DFT results

According to GGA-PBEsol, the (110) face of AgPd$_{4}$O$_{8}$ (C2/m) (5.2 Å film) has a surface energy γ of 0.98 J m-2. According to HSE06, the (101) face of TlKSe$_{2}$ (I4/mcm) (13.2 Å film) has a surface energy γ of 0.31 J m-2. At the HSE06 level, the (11-20) surface of TiTa6Nb2 (P-3m1) (9.2 Å film) (remark: doubtful: it includes the strain energy of another functional's geometry) shows a surface energy γ of 2.45 J m-2. According to HSE06, the (110) face of In$_{2}$ZnLa$_{3}$ (P4/mmm) (5.3 Å film) (remark: doubtful: it includes the strain energy of another functional's geometry) has a surface energy γ of 0.83 J m-2. At the EAM (force field) level, the (001) face of Cu$_{4}$Ni$_{3}$ (C2/m) (10.4 Å film) shows a surface energy γ of 1.77 J m-2. According to GGA-PBEsol, the (100) surface of FeCoPd2 (I4/mmm) (7.5 Å film) has a surface energy γ of 2.18 J m-2. According to HSEsol, the (010) face of InAgMg$_{2}$S$_{4}$ (Cm) (8.1 Å film) (remark: doubtful: it includes the strain energy of another functional's geometry) has a surface energy γ of 0.50 J m-2. According to LDA, the (100) surface of YCu2Ga2 (P4/nmm) (4.0 Å film) has a surface energy γ of 1.54 J m-2. At the r²SCAN level, the (110) face of ordered Nb$_{2}$W$_{0.5}$Mo$_{2.5}$ (P4/mmm) (9.0 Å film) shows a surface energy γ of 2.80 J m-2. At the r²SCAN level, the (11-20) surface of Al2BP2As (P3m1) (5.5 Å film) shows a surface energy γ of 1.00 J m-2. According to HSE06, the (100) surface of SrMgAu5 (I-4m2) (3.6 Å film) (remark: doubtful: it includes the strain energy of another functional's geometry) has a surface energy γ of 0.93 J m-2. At the GGA-PBEsol level, the (001) face of AgCoY$_{4}$ (C2/c) (11.6 Å film) shows a surface energy γ of 1.30 J m-2. According to PET-OMAD-S (machine-learned potential), the (010) surface of GaAlAsSb (Pmc21) (7.2 Å film) has a surface energy γ of 0.46 J m-2. At the GGA-PBEsol level, the (100) face of HgCu$_{2}$SiS$_{4}$ (I-42m) (8.1 Å film) shows a surface energy γ of 0.74 J m-2. According to WC, the (110) face of Zn$_{2}$OS (I-42d) (7.0 Å film) (remark: doubtful: it includes the strain energy of another functional's geometry) has a surface energy γ of 0.81 J m-2. At the HISS level, the (11-20) face of ordered InAs$_{0.4}$Sb$_{0.6}$ (R-3m) (6.1 Å film) (remark: doubtful: it includes the strain energy of another functional's geometry) shows a surface energy γ of 0.46 J m-2.